{"compound": "α-cristobalite SiO2(101) slab terminated by 4.9 single Si–OH groups per nm² of surface", "system": "etch step (*O)3Si(CF3) + HCl(g) → (*O)2SiCl(CF3) + *OH (HCl breaking the Si-O back bond), in-plane cell area of 1.63 nm²", "method": "HSE06-D3(BJ)//r2SCAN+rVV10 with a ωB97M-V cluster correction", "remark": "not checked against measurements", "reactant adsorption energy (negative if bound) [eV]": -0.39, "energy change on forming the product from the separated reactants [eV]": 0.30}
{"compound": "H-covered Si(110)", "system": "reaction GeCl4(g) + H* → GeCl3* + HCl(g) (exchange with a surface group; the two bonds swap partners) at a surface Si atom, 1.25 nm² cell", "method": "r2SCAN+rVV10", "remark": "not checked against measurements", "reactant adsorption energy (negative if bound) [eV]": -0.33, "E(separated products) − E(separated reactants) [eV]": 0.05, "energy of reaction with all products still adsorbed, relative to the isolated reactants [eV]": -0.21, "energy cost of releasing the product molecule from the surface into the gas phase [eV]": 0.26}
{"compound": "dimerized Ge(100)-(2×1) with one terminal Ge-H bond per dimer atom", "system": "etch step (*Ge)2(*GeH)GeH + NH3(g) → (*Ge)(*GeH)GeH(NH2) + *GeH (NH3 breaking the Ge-Ge back bond), in-plane cell area of 1.28 nm²", "method": "HSE06-D3(BJ)//r2SCAN+rVV10 with a ωB97M-V cluster correction", "remark": "not checked against measurements", "reactant adsorption energy (negative if bound) [eV]": -0.29, "energy change on forming the product from the separated reactants [eV]": 0.97}
{"compound": "β-Si3N4(0001) with surface densities of 6.0 NH2/nm² and 6.0 NH/nm²", "system": "etch step (*N)2(*NH)Si(OH) + HCOOH(g) → (*N)2Si(OCHO)(OH)···*NH2 (HCOOH adding across the Si-N back bond (to *NH)), cell area 1.50 nm²", "method": "HSE06-D3(BJ)//r2SCAN+rVV10", "remark": "not checked against measurements", "adsorption energy before reaction (negative if bound) [eV]": -0.78}
{"compound": "H-covered Si(001)-2×1", "system": "reaction SnH4(g) + H* → SnH3* + H2(g) (exchange with a surface group; the two bonds swap partners) at a surface Ge atom next to Si, 2.36 nm² cell", "method": "r2SCAN+rVV10", "remark": "not checked against measurements", "adsorption energy before reaction (negative if bound) [eV]": -0.22, "energy of reaction between isolated reactants and isolated products [eV]": -0.65, "E(adsorbed products) − E(separated reactants), before desorption [eV]": -0.69, "E_des (product) [eV]": 0.04}